Simulation summary

With r2SCAN with HSE06 band edges, we obtain for Cl on O's site in Al2Sn(BO3)2F2 [I41/amd] (site 32i at 0.1 0.13 0.72) a number of unpaired electrons (q = +1) of 0.00, a number of unpaired electrons (q = 0) of 1 and a number of unpaired electrons (q = -1) of 0.00. With r2SCAN with HSE06 band edges, we obtain for Ba vacancy in Ba3ZnPtO6 [R-3c] (remark: further charges may be stable) a number of unpaired electrons (q = -1) of 1 and a number of unpaired electrons (q = -2) of 0.00.